| compound | symmetry | method | crystallographic density Dx [g/cc] | energy relative to the most stable decomposition products [meV/atom] | cohesive energy Ec [eV/atom] | density of states at the Fermi level [per eV per atom] |
|---|---|---|---|---|---|---|
| ordered NiGe0.5Si0.5 | P2_1/m | r2SCAN | 7.18 | 33 | 4.83 | 0.27 |